First-principles data

* Sc2Ta2W3Re2 (10-13) (No. 164): r2SCAN+rVV10 E_surf 3.2 J/m2
* Cd3Sn (111) (No. 221): r2SCAN meta-GGA E_surf 0.4 J/m2
* CF-type calcium monoaluminate (110): r2SCAN meta-GGA E_surf 1.7 J/m2
* NbPd3 (10-10) (No. 194): DFT (PBEsol) E_surf 2.0 J/m2
* Ca9W2O9 (113) (No. 129): r2SCAN meta-GGA E_surf 1.1 J/m2
* LiInSiO4 (Pnma), (121) surface: r2SCAN meta-GGA E_surf 1.3 J/m2
* Bi6VO12 (11-20) (No. 148): r2SCAN meta-GGA (remark: perhaps lowered by a distortion) E_surf 0.1 J/m2
* Mg2Cu3Ge (P63/mmc), (11-22) surface: r2SCAN meta-GGA E_surf 1.3 J/m2
* Yb2Zr4Nb4C9 (R-3m), (0001) surface: r2SCAN meta-GGA E_surf 0.8 J/m2
* TiNiAu (112) (No. 129), nonmagnetic calculation: r2SCAN+rVV10 E_surf 2.1 J/m2
* Li3Sb(OH)6Cl2 (310) (No. 5): r2SCAN+rVV10 E_surf 0.4 J/m2
* Pd5Cu2Ge (Pbam), (100) surface: r2SCAN meta-GGA E_surf 1.6 J/m2
* ZnSnSiO5 (P21/m), (110) surface: r2SCAN meta-GGA E_surf 1.1 J/m2
* Ni2ZrSn (Fm-3m), (111) surface, no spin: r2SCAN meta-GGA E_surf 1.7 J/m2
* Tb2CdTe4 (100) (No. 227): r2SCAN meta-GGA E_surf 0.4 J/m2
* Pd5AgAu3In (113) (No. 129): r2SCAN meta-GGA E_surf 1.3 J/m2
* Zr8N7 (Fm-3m), (100) surface: r2SCAN meta-GGA E_surf 1.6 J/m2
* CdZnTe2 (P-4m2), (210) surface: r2SCAN meta-GGA E_surf 0.4 J/m2
* Sr6HfO8 (311) (No. 225): r2SCAN meta-GGA E_surf 1.2 J/m2
* Ge4As2Te7 (R-3m), (0001) surface: r2SCAN+rVV10 E_surf 0.2 J/m2
* Ba3NTe (10-10) (No. 194): r2SCAN meta-GGA E_surf 0.1 J/m2
* HfNiPd (001) (No. 129), nonmagnetic calculation: r2SCAN meta-GGA E_surf 1.5 J/m2
* TlCaPb2SnV3O12 (001) (No. 2): r2SCAN meta-GGA E_surf 0.3 J/m2
* Li2BeZnGa2As4 (P-4m2), (100) surface: r2SCAN+rVV10 E_surf 0.8 J/m2